Simulation summary

(111)-oriented silicon with H termination (1 H per surface Si), reaction Si-H* + InMe3 → Si-InMe2* + CH4 (ligand exchange on a hydrogen-ended surface), cell area 1.15 nm² | HSE06-D3(BJ)//r2SCAN+rVV10 with a CCSD(T) cluster correction (remark: not checked against measurements) | Ea (from the adsorbed state): 1.38 eV | relative energy of the TS (separated reactants = 0): 0.86 eV | backward activation energy from the adsorbed product complex: 2.32 eV | overall ΔE‡ including the desorption step (greatest rise from any state to any that follows it): 1.38 eV